First-principles data

According to PBEsol, a Mo$_3$V$_3$Si$_2$(10-10) slab (R32, #155) (t$_{film}$ = 9.7 Å) has a density of electronic states g(E) within roughly 0.2 eV on either side of the Fermi level of 0.891 states/eV per atom.

At the r2SCAN+rVV10 level, the (0001) surface of Ir3Rh (P63/mmc) (11.0 Å film) shows a density of electronic states g(E) within roughly 0.2 eV on either side of the Fermi level of 1.329 states/eV per atom.

At the LDA level, a SnGaAg$_2$Sr(010) slab (Imm2, #44) (t$_{film}$ = 9.0 Å) shows a density of electronic states g(E) within roughly 0.2 eV on either side of the Fermi level of 0.599 states/eV per atom.

At the r2SCAN+rVV10 level, the (100) surface of Ni7GaAs2 (I4/mmm) (3.6 Å film) (remark: doubtful: the cells may differ in a second way, such as a distortion that only some of them made, so their differences needn't come from the stated change) shows a density of electronic states g(E) within roughly 0.2 eV on either side of the Fermi level of 0.926 states/eV per atom.

At the PBEsol level, a (100) film of Zr2ZnIn (about 11 Å thick ({110} on the underlying tetragonal axes)) shows a density of electronic states g(E) within roughly 0.2 eV on either side of the Fermi level of 1.021 states/eV per atom.

At the LDA level, a Sn$_3$AsTe$_2$(110) slab (I4/mmm, #139) (t$_{film}$ = 12.1 Å) (remark: doubtful) shows a density of electronic states g(E) within roughly 0.2 eV on either side of the Fermi level of 0.434 states/eV per atom.

At the HISS level, Al$_3$RhIr$_2$Hf$_3$ (P-62m, #189) shows a density of electronic states g(E) within roughly 0.2 eV on either side of the Fermi level of 0.353 states/eV per atom.

According to optB88-vdW, a CoMo$_2$Ti$_3$(101) slab (P4/mmm, #123) (t$_{film}$ = 11.6 Å) has a density of electronic states g(E) within roughly 0.2 eV on either side of the Fermi level of 1.222 states/eV per atom and a largest local spin magnetic moment μ$_{spin}$ of 0.013 Bohr magnetons.